{"formula": "HfMoN2", "sg": "P-6m2", "case": "(11-20) surface, 6.0 Å film", "xc": "DFT (PBEsol)", "density of states within about 0.2 eV of the Fermi level [states/eV per atom]": 0.891}
{"formula": "Nb2TiWO8", "sg": "Pm", "xc": "DFT (PBEsol)", "volume [Å³/atom]": 11.2}
{"formula": "SrF2", "case": "(110) film, about 8 Å thick, with Ca for the outermost Sr", "xc": "HSE06@PBE", "theoretical band gap [eV]": 7.65}
{"formula": "AlV2O4", "sg": "I4_1/amd", "xc": "hybrid DFT (HSE06)", "largest spin moment on one atom [μB]": 1.834}
{"formula": "SnSi4Ge5", "sg": "Cm", "case": "neutral Ge vacancy (site 2 of 5), 30-atom cell", "xc": "rev-vdW-DF2", "density of states within about 0.4 eV of the Fermi level [states/eV per atom]": 0.208}
{"formula": "(100)-oriented MoTiSi2 surface", "sg": "Pmn2_1", "case": "5.9 Å film", "xc": "WC", "remark": "doubtful: it includes the strain energy of another functional's geometry", "surface energy [J/m2]": 2.18}
{"formula": "(11-20)-oriented AlInCdO4 surface", "sg": "R3m", "case": "6.7 Å film", "xc": "WC", "electron affinity [eV]": 4.88}
{"formula": "(10-10)-oriented wurtzite gallium(III) phosphide surface", "case": "9.9 Å film", "xc": "DFT (PBEsol)", "electron affinity [eV]": 3.80, "measured": "GaP (F-43m): electron affinity 4 eV (300 K)"}
{"formula": "orthorhombic NiGe", "sg": "Pnma", "case": "(001) surface, 5.8 Å film", "xc": "MACE-MPA-0 (machine-learned potential)", "surface energy [J/m2]": 1.21}
{"formula": "GeO (germanium(II) oxide)", "sg": "P4/nmm", "xc": "r²SCAN+rVV10", "elastic constant C11 [GPa]": 134.8, "elastic constant C12 [GPa]": 144.7, "elastic constant C13 [GPa]": 9.00, "elastic constant C33 [GPa]": 54.64, "elastic constant C44 [GPa]": 45.73}
{"formula": "TiSi3C4", "sg": "R3m", "case": "neutral H at an interstitial site, 32-atom cell, from the pure elements", "xc": "DFT (PBEsol)", "formation energy [eV]": 0.57}
{"formula": "TiHf", "sg": "C2/m", "xc": "DFT (r2SCAN)", "remark": "doubtful: it includes the strain energy of another functional's geometry", "formation energy [eV/atom]": 0.05}
{"formula": "NaLiClBr", "sg": "R3m", "case": "Te at the Br position, under -1.5% of biaxial strain in the (0001) plane, 1 in 7", "xc": "DFT (PBEsol)", "theoretical widest gap near the Fermi level [eV]": 2.677, "theoretical gap between filled and empty levels [eV]": 0.000}
{"formula": "Al2GaIn3P2As4", "sg": "Pm", "xc": "DFT (PBEsol)", "density [g/cm³]": 4.687, "mean distance to the nearest neighbour [Å]": 2.466, "lattice constant a [Å]": 7.115, "lattice constant b [Å]": 4.106, "lattice constant c [Å]": 10.06, "β of the conventional cell [°]": 90.11}
{"formula": "Al3GaSb4", "sg": "R3m", "xc": "DFT (PBEsol)", "lattice constant a [Å]": 4.354, "lattice constant c [Å]": 42.62}
{"formula": "SbBr3 (antimony(III) bromide)", "sg": "R-3", "case": "two-dimensional (2D) nanosheet, 2 layers", "xc": "r²SCAN+D3(BJ)", "ionization potential [eV]": 6.99}